Calculated properties

Q: What does harmonic transition-state theory on rev-vdW-DF2 give for the reaction MoHCp(CO)* → MoCp(CO)* + H* on Mo(110) (remark: this method missed its lab check on barriers; close to its periodic image, so may depend on the cell's size)?
A: The base-10 logarithm of the per-site reverse rate constant in s⁻¹ at 300 °C and unit coverages is 10.4.

Task: estimate the harmonic transition-state theory on rev-vdW-DF2 result for the elementary step SiBr₃N(CH₃)₂* → SiBr₂N(CH₃)₂* + Br* on Si-terminated MoSi₂(101̄1) (hexagonal phase) (remark: this method missed its lab check on barriers; the surface itself rearranges; the saddle is mainly another motion than the bond's breaking).
Answer: base-10 logarithm of the per-site reverse rate constant in s⁻¹ at 300 °C and unit coverages -4.7

Q: What does harmonic transition-state theory on r2SCAN+rVV10//rev-vdW-DF2 give for the transfer of one C atom from CCHCHC* to the Si/Ti-terminated C54-TiSi₂(131) surface (axes a < b < c) to give CHCHC* and C* (remark: the same calculation in rev-vdW-DF2 missed its lab check on barriers; the surface itself rearranges; the saddle has no imaginary mode on a rigid slab; the barrier may be too low, as DFT didn't follow the whole path)?
A: The base-10 logarithm of the per-site reverse rate constant in s⁻¹ at 300 °C and unit coverages is 1.5.

Q: What does harmonic transition-state theory on r2SCAN+rVV10//rev-vdW-DF2 give for the surface reaction of acac ligands with adsorbed NH₃ to adsorbed Hacac and NH₂ on Ru(0001) (Hacac: acetylacetone (enol), acac: acetylacetonate) (remark: the same calculation in rev-vdW-DF2 missed its lab check on barriers)?
A: The base-10 logarithm of the per-site reverse rate constant in s⁻¹ at 300 °C and unit coverages is 7.5.

Q: What does harmonic transition-state theory on RPBE//rev-vdW-DF2 give for the reaction H2* → 2 H* on Rh(111) precovered with 4.0 Cl per nm² (1.01 nm² cell)?
A: The base-10 logarithm of the per-site reverse rate constant in s⁻¹ at 300 °C and unit coverages is 10.8 and the log10(reaction probability per collision from the gas) at 300 °C, site blocking by the layer ignored is -1.7.

Task: estimate the harmonic transition-state theory on RPBE//rev-vdW-DF2 result for the reaction CH3CCH* → CH2CCH* + H* on Si-terminated TaSi2(10-12) (remark: the surface itself rearranges).
Answer: base-10 logarithm of the per-site reverse rate constant in s⁻¹ at 300 °C and unit coverages 8.9

Q: What does harmonic transition-state theory on RPBE//rev-vdW-DF2 give for *Al(CH₃)₂Cl + *TiF₄ → *Al(CH₃)₂ClF + *TiF₃ on Al-terminated Al₃Ti(110) (remark: only an estimate, as no saddle converged)?
A: The base-10 logarithm of the per-site reverse rate constant in s⁻¹ at 300 °C and unit coverages is 1.1.